TaGeSi [Fdd2] (on the lattice of MoGeSi) was studied in r2SCAN, where its average nearest-neighbor distance equals 2.559 Å and its avg. NN distance at the Ta site (10 neighbors) equals 2.684 Å.